Calculated properties

Ag₃V₄O₁₂ (space group P1, No. 1) / DFT (r2SCAN) / density 4.91 g/cm³ / energy above competing phases 31 meV/atom / cohesive energy 5.12 eV/atom
bismuth dioxide(100) surface (space group C2/c, No. 15), against: InP / band alignment in G0W0 (on r2SCAN's bands) / ionisation energy by G0W0 6.36 eV / electron affinity by G0W0 4.21 eV / barrier for electrons from InP by G0W0 0.33 eV / barrier for holes from InP by G0W0 0.37 eV / limiting barrier from InP by G0W0 0.33 eV
kotoite-type nickel orthoborate / DFT (r2SCAN) / bulk modulus 170 GPa
Sb₂Si₃O₉ (space group P6₃/m, No. 176), scheme: MBD-FI, parts: layers / HSE06+MBD-FI (on r2SCAN+D4's structures) / exfoliation energy in HSE06+MBD-FI 35.5 meV/Å²